Computed values

Task: estimate the PET-OMat-S (machine-learned potential) result for Sn₃GeTe₃Se (R3m) (-3% biaxial strain in the (0001) plane, other dimensions held).
Answer: energy relative to the unstrained cell 12.39 meV/atom and mean in-plane stress, positive in tension -2.235 GPa